| crystal | symmetry | theory | result |
|---|---|---|---|
| Ti4CoGa3 | P4/mmm | r²SCAN | log-log slope of magnetic moment versus volume 3.63; bulk modulus 129 GPa |
| monoclinic Zn2AuBa8 | C2/m | r²SCAN | log-log slope of magnetic moment versus volume 0.28 |
| Co12P7 | P-6 | r²SCAN | log-log slope of magnetic moment versus volume 2.19; bulk modulus 215 GPa |
| hexagonal IrCoNb | P63/mmc | r²SCAN | log-log slope of magnetic moment versus volume 3.51; bulk modulus 259 GPa |
| tetragonal V2TaHfGe2 | P4mm | r²SCAN | log-log slope of magnetic moment versus volume 12.0; bulk modulus 169 GPa |
| hexagonal MnHfSi | P-62m | r²SCAN | log-log slope of magnetic moment versus volume 1.12; bulk modulus 140 GPa |
| rhombohedral Ir3MnCa2 | R-3m | r²SCAN | log-log slope of magnetic moment versus volume 0.77; bulk modulus 137 GPa |
| tetragonal Bi5SnLa8 | I-4 | r²SCAN+rVV10 | log-log slope of magnetic moment versus volume 2.17; bulk modulus 52.0 GPa |
| hexagonal Fe12Ce2P7 | P-6 | r²SCAN | log-log slope of magnetic moment versus volume 4.22; bulk modulus 141 GPa |
| monoclinic AlSr2 | C2/m | r²SCAN | log-log slope of magnetic moment versus volume -1.43; bulk modulus 19.0 GPa |
| YbP5 | P21 | r²SCAN | log-log slope of magnetic moment versus volume -0.87; bulk modulus 54.4 GPa |
| Sc3MnSi3 | C2/m | r²SCAN | log-log slope of magnetic moment versus volume 1.24; bulk modulus 102 GPa |